Computed values

Q: What does AM05 give for nitratine (NaNO3) (R-3c)?
A: The theoretical min. direct gap is 3.394 eV.

Q: What does GGA-PBEsol give for LaYCu2Se4 (P-3m1, trigonal)?
A: The theoretical min. direct gap is 1.885 eV.

Task: estimate the HSE result for CdHgZn2Se4 (P-42m).
Answer: theoretical min. direct gap 1.286 eV

Task: estimate the HSE result for TlSnGaF6 (P3, trigonal).
Answer: theoretical min. direct gap 5.503 eV